First-principles data

amorphous phase of GeSe2, reaction Se-Se + HCl → Se-Cl + H-Se of one molecule with one Se-Se bond, at one typical 2.35 Å bond, attacked Se bonded to 1 Se and 1 Ge, leaving Se bonded to 1 Se and 1 Ge at 99° to the bond; r2SCAN on r2SCAN+rVV10 geometries (remark: barely checked against measurements; a learned potential made the glass; other bonds change too; probably about 0.2 eV too low, to judge by coupled cluster on molecules); ΔE‡ (relative to the separated gas molecule and glass): 1.47 eV; transition-state energy above the molecule's lowest state beside the bond: 1.70 eV
amorphous phase of InGaZnO4, reaction Zn-O + NH3 → Zn-NH2 + H-O of one molecule with one Zn-O bond, at one 1.95 Å bond picked for a low transition state and for a low product, with the attacked Zn bonded to 4 O, and the leaving O to 2 Zn, 1 Ga and 1 In at angles of 90°, 104° and 157° to the bond; r2SCAN+rVV10 (remark: barely checked against measurements; a learned potential made the glass; other bonds change too; probably about 0.2 eV too low, to judge by coupled cluster on molecules; the search is unsure in glasses with a metal; the attacked bond doesn't fully break; a higher saddle may lie on the way); ΔE‡ (relative to the separated gas molecule and glass): -0.03 eV